Relaxed structures from a DFT study of interstitial Ni at the threading edge (a-type) dislocation in GaN (P63mc)

They can include metastable forms and reference structures, such as a clean host or a free molecule. Learned potentials proposed many of the starting structures, and made any amorphous part.

The defect in the dipole's cell (Ga340N340Ni, charge +1, net moment 1 μB), relaxed in r2SCAN:
681
Lattice="27.1054 0 -0.0001 1.511 27.6512 -0.0001 0 0 10.3674" pbc="T T T"
Ga 16.19 1.613 0.001
Ga 19.521 1.552 0.001
Ga 22.86 1.604 0.001
Ga 12.819 1.771 0
Ga 26.249 1.759 0
Ga 2.557 1.942 0
Ga 9.425 1.953 0
Ga 4.121 4.738 -0.001
Ga 7.867 4.755 0
Ga 17.975 9.81 0
Ga 21.074 9.777 0
Ga 14.91 9.941 -0.001
Ga 24.164 9.854 0
Ga 19.519 12.551 0.001
Ga 22.578 12.573 0.001
Ga 16.492 12.689 0
Ga 25.592 12.761 -0.001
Ga 13.496 12.889 -0.001
Ga 18.037 15.416 0.002
Ga 24.033 15.462 0.002
Ga 15.063 15.652 0.001
Ga 26.995 15.756 0
Ga 12.07 15.856 0.001
Ga 2.904 15.966 0.001
Ga 9.043 16.009 0.001
Ga 5.972 16.05 0
Ga 19.609 18.086 0.016
Ga 22.451 18.108 0.015
Ga 16.676 18.4 0.004
Ga 25.381 18.464 0.003
Ga 13.666 18.6 0.004
Ga 1.303 18.679 0.004
Ga 10.608 18.745 0.003
Ga 4.392 18.794 0.002
Ga 7.506 18.814 0.002
Ga 23.573 21.131 0.05
Ga 15.427 21.302 0.012
Ga 26.644 21.351 0.012
Ga 2.709 21.498 0.003
Ga 9.102 21.548 0.002
Ga 12.282 21.456 0.004
Ga 5.906 21.563 0.002
Ga 17.482 23.907 0.017
Ga 24.593 23.931 0.018
Ga 14.115 24.095 0.005
Ga 27.978 24.121 0.006
Ga 10.795 24.239 0.001
Ga 4.21 24.256 0.001
Ga 7.506 24.295 0.001
Ga 19.344 26.491 0.006
Ga 22.723 26.494 0.006
Ga 15.931 26.665 0.005
Ga 26.151 26.672 0.005
Ga 12.545 26.849 0.002
Ga 2.452 26.855 0.003
Ga 5.838 27.004 0
Ga 9.173 27.002 0
Ga 18.479 21.099 0.051
Ga 21.035 23.72 0.057
N 5.212 7.795 1.949
N 6.78 7.805 1.949
N 17.978 9.819 1.945
N 21.077 9.785 1.944
N 24.168 9.863 1.943
N 14.907 9.955 1.946
N 11.878 10.143 1.944
N 27.209 10.055 1.941
N 3.035 10.374 1.921
N 8.943 10.415 1.922
N 5.988 10.648 1.898
N 19.526 12.568 1.936
N 22.572 12.59 1.935
N 16.503 12.708 1.941
N 25.581 12.779 1.938
N 13.508 12.913 1.944
N 1.436 13.065 1.935
N 10.532 13.133 1.937
N 4.438 13.291 1.927
N 7.527 13.311 1.928
N 21.036 15.304 1.916
N 18.045 15.437 1.934
N 24.023 15.482 1.933
N 15.078 15.682 1.945
N 26.978 15.781 1.941
N 12.084 15.877 1.943
N 2.889 15.988 1.939
N 9.056 16.03 1.939
N 5.971 16.067 1.939
N 19.574 18.12 1.922
N 22.484 18.14 1.92
N 16.678 18.437 1.942
N 25.378 18.497 1.94
N 13.672 18.621 1.947
N 1.296 18.696 1.945
N 4.389 18.803 1.946
N 7.51 18.823 1.946
N 10.616 18.758 1.946
N 19.521 1.528 1.966
N 16.194 1.585 1.967
N 22.857 1.573 1.966
N 12.82 1.746 1.965
N 26.249 1.728 1.964
N 2.56 1.915 1.967
N 9.422 1.928 1.967
N 5.995 2.092 1.974
N 17.883 4.277 1.96
N 21.164 4.264 1.959
N 24.47 4.336 1.96
N 14.589 4.37 1.961
N 0.728 4.496 1.962
N 11.245 4.534 1.963
N 4.167 4.709 1.971
N 7.819 4.727 1.972
N 19.524 7.011 1.953
N 22.732 7.033 1.952
N 16.324 7.075 1.953
N 25.953 7.146 1.953
N 13.123 7.211 1.954
N 2.091 7.361 1.95
N 9.893 7.411 1.951
N 18.524 21.152 1.97
N 23.527 21.177 1.969
N 15.449 21.304 1.962
N 26.62 21.348 1.962
N 2.701 21.491 1.955
N 9.106 21.544 1.954
N 12.291 21.455 1.956
N 5.905 21.558 1.954
N 21.032 23.64 2.009
N 17.502 23.884 1.969
N 24.571 23.901 1.969
N 14.123 24.069 1.964
N 27.97 24.09 1.964
N 4.206 24.233 1.962
N 10.801 24.219 1.962
N 7.507 24.277 1.961
N 19.35 26.456 1.976
N 22.716 26.456 1.976
N 15.939 26.636 1.968
N 26.143 26.637 1.968
N 2.446 26.821 1.965
N 12.551 26.82 1.966
N 5.833 26.975 1.967
N 9.178 26.975 1.967
Ga 19.899 19.952 2.469
Ga 22.156 19.97 2.468
Ga 17.849 0.676 2.594
Ga 21.194 0.675 2.594
Ga 14.47 0.83 2.594
Ga 24.588 0.829 2.594
Ga 0.891 1.008 2.595
Ga 11.082 1.01 2.594
Ga 4.309 1.179 2.591
Ga 7.679 1.18 2.591
Ga 16.218 3.439 2.592
Ga 19.521 3.382 2.592
Ga 22.83 3.425 2.592
Ga 12.882 3.59 2.592
Ga 26.185 3.569 2.592
Ga 2.483 3.756 2.596
Ga 9.499 3.773 2.596
Ga 5.995 3.972 2.596
Ga 17.909 6.123 2.591
Ga 21.135 6.109 2.591
Ga 14.687 6.217 2.591
Ga 24.372 6.179 2.59
Ga 0.527 6.334 2.589
Ga 11.45 6.377 2.59
Ga 3.818 6.533 2.59
Ga 8.175 6.554 2.592
Ga 16.402 8.917 2.594
Ga 19.52 8.85 2.593
Ga 22.649 8.871 2.593
Ga 25.756 8.982 2.594
Ga 13.324 9.055 2.594
Ga 1.7 9.186 2.595
Ga 10.291 9.243 2.595
Ga 4.611 9.551 2.587
Ga 7.378 9.568 2.587
Ga 17.979 11.65 2.593
Ga 21.057 11.611 2.592
Ga 24.131 11.693 2.592
Ga 14.944 11.797 2.593
Ga 27.152 11.895 2.591
Ga 11.944 11.993 2.591
Ga 3.009 12.193 2.59
Ga 8.972 12.236 2.59
Ga 5.988 12.402 2.589
Ga 19.511 14.381 2.589
Ga 22.575 14.403 2.588
Ga 16.495 14.538 2.592
Ga 25.585 14.607 2.591
Ga 13.517 14.759 2.591
Ga 1.444 14.893 2.591
Ga 10.525 14.963 2.591
Ga 4.45 15.093 2.592
Ga 7.507 15.114 2.592
Ga 21.036 17.092 2.577
Ga 18.047 17.252 2.588
Ga 24.022 17.296 2.587
Ga 15.112 17.524 2.594
Ga 26.954 17.613 2.593
Ga 12.101 17.712 2.593
Ga 2.873 17.808 2.594
Ga 5.956 17.886 2.593
Ga 9.047 17.851 2.593
Ga 16.922 20.25 2.618
Ga 25.14 20.303 2.618
Ga 1.154 20.517 2.597
Ga 13.819 20.45 2.596
Ga 4.324 20.628 2.593
Ga 10.673 20.587 2.593
Ga 7.503 20.65 2.592
Ga 19.138 22.916 2.601
Ga 22.928 22.937 2.601
Ga 15.736 23.122 2.593
Ga 26.344 23.162 2.594
Ga 2.578 23.318 2.592
Ga 12.417 23.285 2.591
Ga 5.869 23.39 2.591
Ga 9.139 23.377 2.591
Ga 21.032 25.555 2.605
Ga 17.593 25.725 2.597
Ga 24.479 25.738 2.598
Ga 14.197 25.904 2.595
Ga 27.895 25.921 2.596
Ga 4.173 26.072 2.592
Ga 7.506 26.12 2.591
Ga 10.831 26.06 2.592
N 17.913 6.126 4.545
N 21.128 6.113 4.544
N 14.712 6.215 4.543
N 24.347 6.182 4.543
N 0.445 6.325 4.539
N 11.536 6.363 4.54
N 3.559 6.491 4.519
N 8.439 6.51 4.52
N 19.517 8.844 4.537
N 16.405 8.906 4.537
N 22.642 8.865 4.536
N 13.342 9.04 4.536
N 25.739 8.97 4.534
N 1.66 9.167 4.529
N 10.334 9.22 4.531
N 4.538 9.536 4.499
N 7.453 9.552 4.499
N 17.969 11.634 4.532
N 21.056 11.599 4.531
N 24.139 11.677 4.53
N 14.939 11.782 4.534
N 27.156 11.882 4.531
N 11.942 11.974 4.534
N 3.004 12.19 4.521
N 8.978 12.23 4.522
N 5.989 12.368 4.509
N 19.5 14.355 4.521
N 22.588 14.376 4.52
N 16.492 14.529 4.531
N 25.59 14.6 4.529
N 13.513 14.743 4.536
N 1.447 14.886 4.53
N 10.52 14.953 4.532
N 4.455 15.079 4.526
N 7.5 15.099 4.527
N 21.038 17.017 4.492
N 18.079 17.251 4.518
N 23.994 17.296 4.517
N 15.138 17.515 4.539
N 26.929 17.609 4.536
N 12.112 17.704 4.539
N 2.863 17.803 4.536
N 9.046 17.844 4.537
N 5.951 17.881 4.536
N 20.241 19.869 4.519
N 21.817 19.882 4.519
N 4.303 20.633 4.546
N 10.692 20.588 4.547
N 7.502 20.654 4.545
N 17.847 0.692 4.562
N 21.196 0.694 4.562
N 14.472 0.849 4.558
N 24.585 0.852 4.557
N 0.887 1.034 4.558
N 11.085 1.031 4.558
N 4.313 1.21 4.562
N 7.675 1.209 4.562
N 19.52 3.393 4.553
N 22.828 3.441 4.553
N 16.219 3.452 4.553
N 12.891 3.602 4.553
N 26.175 3.586 4.552
N 2.468 3.769 4.559
N 9.514 3.782 4.56
N 5.995 4.03 4.572
N 17.105 20.247 4.562
N 24.961 20.302 4.56
N 13.884 20.449 4.552
N 28.197 20.519 4.551
N 19.199 22.938 4.566
N 22.868 22.959 4.566
N 15.774 23.133 4.559
N 26.307 23.175 4.559
N 2.563 23.334 4.554
N 12.432 23.296 4.555
N 5.865 23.404 4.552
N 9.142 23.389 4.552
N 21.032 25.576 4.576
N 17.602 25.735 4.565
N 24.471 25.753 4.564
N 14.204 25.922 4.559
N 27.887 25.944 4.559
N 4.172 26.097 4.558
N 7.505 26.139 4.556
N 10.831 26.082 4.558
Ga 4.885 7.713 5.083
Ga 7.11 7.728 5.085
Ga 16.188 1.613 5.184
Ga 19.521 1.553 5.184
Ga 22.861 1.605 5.184
Ga 12.819 1.771 5.184
Ga 26.249 1.758 5.184
Ga 2.556 1.941 5.183
Ga 9.425 1.951 5.183
Ga 5.995 2.128 5.18
Ga 17.882 4.293 5.181
Ga 21.162 4.281 5.181
Ga 14.593 4.386 5.179
Ga 24.465 4.356 5.18
Ga 0.71 4.512 5.177
Ga 11.264 4.546 5.177
Ga 4.121 4.738 5.183
Ga 7.867 4.755 5.184
Ga 19.522 7.015 5.181
Ga 22.719 7.037 5.18
Ga 16.335 7.076 5.18
Ga 25.909 7.147 5.178
Ga 13.168 7.209 5.177
Ga 1.945 7.352 5.178
Ga 10.043 7.4 5.178
Ga 17.974 9.808 5.183
Ga 21.074 9.775 5.183
Ga 14.911 9.943 5.183
Ga 24.165 9.852 5.183
Ga 27.194 10.045 5.182
Ga 11.895 10.128 5.182
Ga 3.013 10.373 5.177
Ga 8.968 10.412 5.177
Ga 5.99 10.571 5.165
Ga 19.518 12.545 5.184
Ga 22.58 12.567 5.184
Ga 16.495 12.693 5.183
Ga 25.589 12.765 5.182
Ga 13.499 12.893 5.183
Ga 1.446 13.054 5.181
Ga 10.525 13.12 5.182
Ga 4.453 13.262 5.18
Ga 7.514 13.282 5.181
Ga 21.038 15.257 5.182
Ga 18.05 15.423 5.181
Ga 24.021 15.468 5.181
Ga 15.072 15.66 5.184
Ga 26.986 15.764 5.184
Ga 12.075 15.859 5.185
Ga 2.9 15.97 5.185
Ga 9.045 16.011 5.185
Ga 5.97 16.052 5.184
Ga 19.646 18.101 5.156
Ga 22.416 18.12 5.157
Ga 16.719 18.409 5.193
Ga 25.34 18.472 5.193
Ga 13.688 18.602 5.189
Ga 1.282 18.681 5.189
Ga 10.616 18.745 5.187
Ga 4.384 18.794 5.186
Ga 7.506 18.814 5.186
Ga 18.829 21.109 5.165
Ga 23.23 21.134 5.165
Ga 15.545 21.292 5.181
Ga 26.529 21.34 5.181
Ga 2.672 21.494 5.185
Ga 9.111 21.546 5.185
Ga 12.32 21.452 5.185
Ga 5.897 21.562 5.184
Ga 21.032 23.698 5.185
Ga 17.515 23.895 5.193
Ga 24.558 23.916 5.194
Ga 14.13 24.083 5.187
Ga 27.962 24.109 5.187
Ga 10.801 24.234 5.185
Ga 4.204 24.251 5.185
Ga 7.506 24.292 5.184
Ga 19.343 26.493 5.188
Ga 22.722 26.495 5.188
Ga 15.935 26.664 5.188
Ga 26.146 26.669 5.188
Ga 12.548 26.845 5.186
Ga 2.448 26.85 5.186
Ga 5.837 27.002 5.184
Ga 9.173 26.999 5.184
N 19.521 1.526 7.15
N 12.821 1.744 7.149
N 26.248 1.726 7.149
N 17.883 4.277 7.143
N 21.164 4.263 7.143
N 24.47 4.335 7.144
N 14.589 4.37 7.144
N 0.728 4.496 7.146
N 11.245 4.534 7.147
N 19.524 7.011 7.136
N 22.732 7.032 7.136
N 16.324 7.074 7.137
N 25.953 7.145 7.136
N 13.123 7.211 7.138
N 2.09 7.361 7.134
N 9.894 7.411 7.135
N 5.212 7.795 7.132
N 6.78 7.805 7.133
N 17.977 9.818 7.129
N 21.077 9.783 7.127
N 24.169 9.862 7.127
N 14.907 9.955 7.13
N 11.878 10.143 7.127
N 27.209 10.056 7.125
N 3.034 10.374 7.105
N 8.943 10.416 7.106
N 5.988 10.648 7.081
N 19.525 12.564 7.12
N 22.573 12.586 7.119
N 16.504 12.709 7.124
N 25.58 12.78 7.121
N 13.508 12.914 7.127
N 1.435 13.066 7.119
N 10.533 13.133 7.12
N 4.438 13.291 7.111
N 7.526 13.312 7.111
N 21.036 15.29 7.105
N 18.049 15.437 7.115
N 24.018 15.482 7.114
N 15.081 15.684 7.128
N 26.975 15.783 7.124
N 12.085 15.878 7.126
N 2.887 15.989 7.122
N 9.057 16.03 7.123
N 5.97 16.067 7.122
N 19.589 18.103 7.077
N 22.468 18.124 7.078
N 16.69 18.437 7.13
N 25.365 18.496 7.129
N 13.677 18.621 7.13
N 1.291 18.696 7.128
N 4.387 18.803 7.129
N 7.51 18.822 7.129
N 10.618 18.758 7.13
N 18.604 21.137 7.092
N 23.451 21.161 7.091
N 15.464 21.31 7.126
N 26.606 21.353 7.125
N 2.696 21.491 7.134
N 9.107 21.544 7.136
N 12.297 21.455 7.134
N 5.904 21.558 7.136
N 14.126 24.067 7.148
N 27.967 24.088 7.148
N 4.205 24.232 7.145
N 10.802 24.218 7.145
N 7.507 24.277 7.144
N 2.446 26.82 7.149
N 12.552 26.819 7.149
N 16.195 1.584 7.15
N 22.855 1.571 7.15
N 2.56 1.914 7.15
N 9.422 1.928 7.151
N 5.995 2.092 7.157
N 4.167 4.709 7.154
N 7.819 4.727 7.155
N 21.031 23.623 7.164
N 17.51 23.871 7.164
N 24.562 23.888 7.163
N 19.351 26.451 7.16
N 22.714 26.452 7.16
N 15.942 26.632 7.153
N 26.141 26.633 7.153
N 5.832 26.975 7.15
N 9.179 26.975 7.15
Ga 17.851 0.672 7.777
Ga 21.193 0.671 7.777
Ga 14.472 0.827 7.776
Ga 24.586 0.826 7.776
Ga 0.89 1.007 7.778
Ga 11.083 1.009 7.777
Ga 4.309 1.179 7.775
Ga 7.679 1.18 7.775
Ga 16.218 3.438 7.775
Ga 19.52 3.38 7.775
Ga 22.83 3.423 7.775
Ga 12.883 3.589 7.775
Ga 26.184 3.568 7.775
Ga 2.482 3.756 7.779
Ga 9.499 3.772 7.779
Ga 5.995 3.971 7.78
Ga 17.909 6.123 7.775
Ga 21.134 6.108 7.775
Ga 14.687 6.216 7.774
Ga 24.372 6.178 7.774
Ga 0.527 6.333 7.773
Ga 11.45 6.377 7.773
Ga 3.818 6.533 7.774
Ga 8.175 6.554 7.775
Ga 19.519 8.849 7.777
Ga 16.402 8.916 7.777
Ga 22.649 8.87 7.777
Ga 25.756 8.981 7.777
Ga 13.324 9.056 7.777
Ga 1.699 9.186 7.778
Ga 10.291 9.244 7.778
Ga 4.611 9.551 7.771
Ga 7.378 9.568 7.77
Ga 17.978 11.648 7.777
Ga 21.057 11.609 7.776
Ga 24.132 11.69 7.776
Ga 14.944 11.797 7.776
Ga 27.152 11.896 7.774
Ga 11.944 11.993 7.774
Ga 3.008 12.194 7.773
Ga 8.972 12.236 7.773
Ga 5.988 12.403 7.773
Ga 19.507 14.373 7.775
Ga 22.578 14.395 7.775
Ga 16.495 14.538 7.774
Ga 25.584 14.607 7.773
Ga 13.518 14.76 7.775
Ga 1.442 14.894 7.774
Ga 10.526 14.964 7.775
Ga 4.449 15.093 7.776
Ga 7.507 15.115 7.776
Ga 21.036 17.069 7.762
Ga 18.049 17.245 7.776
Ga 24.02 17.288 7.776
Ga 15.115 17.525 7.777
Ga 26.951 17.614 7.777
Ga 12.104 17.713 7.776
Ga 2.871 17.809 7.777
Ga 5.955 17.887 7.776
Ga 9.048 17.852 7.776
Ga 19.814 19.864 7.754
Ga 22.243 19.885 7.754
Ga 16.933 20.264 7.758
Ga 25.129 20.318 7.758
Ga 1.148 20.519 7.769
Ga 13.826 20.453 7.769
Ga 4.322 20.629 7.773
Ga 10.675 20.588 7.772
Ga 7.503 20.65 7.773
Ga 19.157 22.9 7.766
Ga 22.91 22.921 7.766
Ga 15.741 23.124 7.772
Ga 26.34 23.163 7.773
Ga 2.577 23.318 7.773
Ga 12.418 23.284 7.773
Ga 5.869 23.39 7.774
Ga 9.139 23.377 7.774
Ga 21.032 25.537 7.772
Ga 17.597 25.715 7.773
Ga 24.476 25.729 7.773
Ga 14.198 25.903 7.776
Ga 27.894 25.92 7.776
Ga 4.173 26.071 7.775
Ga 7.506 26.119 7.774
Ga 10.832 26.06 7.775
N 17.848 0.687 9.745
N 21.195 0.689 9.745
N 14.475 0.847 9.741
N 24.583 0.851 9.74
N 0.887 1.037 9.741
N 11.085 1.034 9.742
N 4.313 1.212 9.745
N 7.675 1.211 9.745
N 19.52 3.391 9.737
N 22.827 3.44 9.736
N 16.22 3.45 9.737
N 12.892 3.602 9.736
N 26.174 3.586 9.736
N 2.468 3.77 9.743
N 9.514 3.783 9.744
N 17.914 6.126 9.728
N 21.127 6.113 9.728
N 14.713 6.215 9.727
N 24.346 6.182 9.727
N 0.445 6.325 9.723
N 11.536 6.363 9.724
N 3.559 6.491 9.703
N 8.439 6.51 9.704
N 19.517 8.845 9.721
N 16.406 8.906 9.721
N 22.642 8.866 9.72
N 13.342 9.039 9.719
N 25.738 8.971 9.718
N 1.661 9.165 9.713
N 10.333 9.219 9.714
N 4.539 9.535 9.682
N 7.453 9.551 9.683
N 17.971 11.637 9.716
N 21.056 11.603 9.715
N 24.137 11.68 9.714
N 14.937 11.779 9.718
N 27.158 11.879 9.714
N 11.94 11.971 9.718
N 3.006 12.187 9.704
N 8.978 12.229 9.705
N 5.99 12.366 9.693
N 19.5 14.365 9.707
N 22.587 14.387 9.706
N 16.484 14.522 9.713
N 25.598 14.593 9.711
N 13.506 14.737 9.719
N 1.454 14.88 9.713
N 10.517 14.95 9.715
N 4.458 15.075 9.709
N 7.5 15.097 9.71
N 21.037 17.061 9.68
N 18.05 17.24 9.704
N 24.021 17.285 9.703
N 15.108 17.502 9.72
N 26.959 17.596 9.718
N 12.097 17.699 9.721
N 2.877 17.798 9.718
N 9.041 17.841 9.72
N 5.955 17.879 9.719
N 19.715 19.866 9.687
N 22.343 19.887 9.686
N 16.892 20.247 9.714
N 25.17 20.306 9.713
N 13.813 20.447 9.727
N 1.16 20.518 9.725
N 4.323 20.632 9.727
N 10.67 20.587 9.728
N 7.501 20.653 9.727
N 19.241 22.84 9.746
N 22.833 22.871 9.746
N 15.754 23.133 9.745
N 26.328 23.177 9.744
N 2.572 23.337 9.738
N 12.422 23.299 9.739
N 5.867 23.406 9.735
N 9.139 23.391 9.735
N 17.607 25.725 9.744
N 24.466 25.746 9.743
N 14.201 25.927 9.741
N 27.891 25.95 9.741
N 4.174 26.1 9.741
N 7.505 26.142 9.739
N 10.829 26.085 9.741
N 5.995 4.031 9.756
Ni 21.021 21.135 9.765
N 21.033 25.559 9.755
Ga 4.885 7.712 10.267
Ga 7.111 7.727 10.268
Ga 5.99 10.57 10.348
Ga 5.995 2.129 10.364
Ga 17.883 4.293 10.365
Ga 21.162 4.281 10.365
Ga 14.594 4.386 10.363
Ga 24.464 4.356 10.363
Ga 0.709 4.512 10.361
Ga 11.264 4.546 10.36
Ga 19.523 7.016 10.365
Ga 22.718 7.038 10.364
Ga 16.336 7.076 10.364
Ga 25.908 7.147 10.362
Ga 13.168 7.208 10.361
Ga 1.945 7.352 10.361
Ga 10.043 7.399 10.361
Ga 27.195 10.043 10.366
Ga 11.895 10.126 10.366
Ga 3.014 10.371 10.361
Ga 8.968 10.411 10.361
Ga 1.448 13.05 10.365
Ga 10.524 13.118 10.365
Ga 4.454 13.26 10.364
Ga 7.514 13.281 10.364
Ga 21.038 15.278 10.364
